DFT results

| Formula | Symmetry | Method | Result |
|---|---|---|---|
| Y4Sb2PSe | P2/m | r2SCAN+rVV10 | spectral reflectance R(λ) at 450 nm 34 %; spectral reflectance R(λ) at 550 nm 33 %; spectral reflectance R(λ) at 633 nm 34 %; spectral reflectance R(λ) at 650 nm 34 % |
| ZrNbPd | P4/nmm | r2SCAN | incompressibility 145 GPa |
| KCuFeS2 | I-4m2 | r2SCAN | size of the S NMR quadrupolar coupling CQ 5.15 MHz; max. NQR freq. (S) 2.60 MHz |
| MgTaNi4 | F-43m | r2SCAN | bare Drude plasma energy 3.20 eV; ħω of the lowest plasmon 8.66 eV; plasmonic FOM (−Re ε/Im ε) at 633 nm 0.15; solar absorptance at zero transmittance 35 %; visible light transmission (VLT) through a 10 nm film 19 %; mean imaginary part of the interband dielectric function from 800 to 2500 nm 56 |
| TlPbO(AsO4) | C2/c | HSE06 | calculated bandgap 3.7 eV |
| TiPS | Immm | r2SCAN | mean atoms-in-molecules (AIM) charge on Ti 1.67 e; mean atoms-in-molecules (AIM) charge on P -0.73 e; mean atoms-in-molecules (AIM) charge on S -0.94 e |
| Fe2RhPd | P4/mmm | r2SCAN | real permittivity ε′ at 633 nm -0.67; optical dielectric constant (imaginary part, 633 nm) 23 |
| BiIBr4 | C2/c | r2SCAN+rVV10 | hole effective mass along the b axis 1.2 m_e; effective mass of holes in a direction inclined at 15° to [101] 1.6 m_e; effective mass of holes in a direction inclined at 19° to [10−1] 3.4 m_e |